Mo(110) surface with a 1/2 ML (2×1) oxygen overlayer in threefold sites, surface Mo atom (bonded to O and 10 Mo, and to C of the adsorbate; 1.1 Å below the adsorbate-free surface's top heavy atom; one of 2 alike) beside reacted GaMe3 (split into C2H6Ga (on O) and CH3 (on Mo)), surface concentration Γ = 0.89 nm⁻² | r2SCAN+rVV10 (remark: other products may be lower) | r(Mo-O): 2.08 Å | lower end of the Mo–Mo bond-length range: 2.61 Å | max. Mo-Mo bond distance: 3.21 Å | r(Mo_surf–C_ads): 2.28 Å